Simulation summary

## non-crystalline Al2O3 carrying 7.2 OH per nm² of surface, surface O atom (bonded to 2 Al; 2.2 Å below the adsorbate-free surface's top heavy atom) beside reacted MoF6 (split into F5MoO (with O from the slab, with no bond to the surface) and F (on Al)), coverage 0.90 per nm²
r2SCAN+rVV10 results
remark: one small patch, and a learned potential made the glass; the surface is metastable, as it has a lower form; includes a rearrangement of the slab; other products may be lower
shortest bond length O-Al: 1.71 Å
longest bond length O-Al: 1.74 Å